Computed values

Ag (Fm-3m), in shear on (111) along [1-10], other stresses relaxed; DFT (r2SCAN); strain normal to the shear plane at 1.4% shear strain: 0.0 %; strain normal to the shear plane at 3.5% shear strain: 0.1 %; strain normal to the shear plane at 7% shear strain: 0.3 %; strain normal to the shear plane at 10.5% shear strain: 0.5 %; strain normal to the shear plane at 12.2% shear strain: 0.6 %; strain normal to the shear plane at 14% shear strain: 0.7 %